DFT results

Crystal	Space group	Case	Functional	Remark	Result
Ca$_3$ZnN	Pm-3m	-	LDA	-	density of states N(E) averaged over approximately E$_F$ ± 0.4 eV 0.681 states/eV per atom
Cu4O3	I41/amd	Cd substituting for Cu (4-fold site), 1 in 16	r²SCAN	-	density of states N(E) averaged over approximately E$_F$ ± 0.4 eV 0.138 states/eV per atom; spin polarization around the Fermi energy -7.86 %; net spin magnetic moment per cell 6.915 μ_B; largest atomic spin magnetic moment 0.628 μ_B
Sr$_2$InAg$_4$Ga$_3$	P-4m2	-	r²SCAN	-	density of states N(E) averaged over approximately E$_F$ ± 0.4 eV 0.480 states/eV per atom
Sc$_2$Pd$_2$Ag	P4/mbm	neutral antisite Sc on the Ag sublattice, 30-atom supercell	r2SCAN+SOC	-	density of states N(E) averaged over approximately E$_F$ ± 0.4 eV 0.681 states/eV per atom
LaPtBi	P6$_3$mc	-	GGA-PBEsol	-	density of states N(E) averaged over approximately E$_F$ ± 0.4 eV 0.230 states/eV per atom
La$_3$SnO$_3$	P-1	-	optB88-vdW	doubtful	density of states N(E) averaged over approximately E$_F$ ± 0.4 eV 0.230 states/eV per atom
Mg$_2$Ni$_3$In$_3$	P6$_3$/mcm	-	r²SCAN	-	density of states N(E) averaged over approximately E$_F$ ± 0.4 eV 0.365 states/eV per atom
PtPdNi2Si2	P4mm	-	TASK	-	density of states N(E) averaged over approximately E$_F$ ± 0.4 eV 0.181 states/eV per atom
La$_9$AlSn$_2$	P4/mmm	As on the Sn site, on 1 of 4 sublattice sites	r2SCAN+SOC	-	density of states N(E) averaged over approximately E$_F$ ± 0.4 eV 1.134 states/eV per atom
Ga8N3P3Sb2	Cm	-	r²SCAN	-	density of states N(E) averaged over approximately E$_F$ ± 0.4 eV 0.086 states/eV per atom
Ca$_2$CuO$_3$	Immm	Br on the O site (next to 1 Cu), on 1 of 15 sublattice sites	optB88-vdW	-	density of states N(E) averaged over approximately E$_F$ ± 0.4 eV 0.180 states/eV per atom
Zr$_3$CoGe$_2$	Pnma	-	LDA	-	density of states N(E) averaged over approximately E$_F$ ± 0.4 eV 0.743 states/eV per atom
Cu$_2$STe	I-42d	-	TASK	-	density of states N(E) averaged over approximately E$_F$ ± 0.4 eV 0.663 states/eV per atom
cubic Laves phase YbAl$_2$	-	neutral missing Al atom, 24-atom supercell	r2SCAN+D3(BJ)-ATM	doubtful: the average over energy may be far from the value at the Fermi level itself, and can even change the other way	density of states N(E) averaged over approximately E$_F$ ± 0.4 eV 3.087 states/eV per atom
MnPd$_{14}$Ga	P4/mmm	Cd on the Pd site (site 2 of 5), on 1 of 28 sublattice sites	v2-sregTM	-	density of states N(E) averaged over approximately E$_F$ ± 0.4 eV 1.020 states/eV per atom; spin polarization around the Fermi energy -4.80 %; largest atomic spin magnetic moment 3.932 μ_B
Hf$_8$Al$_2$C$_3$N$_3$	P-3m1	P on the N site (site 2 of 2), on 1 of 9 sublattice sites	r²SCAN	-	density of states N(E) averaged over approximately E$_F$ ± 0.4 eV 0.252 states/eV per atom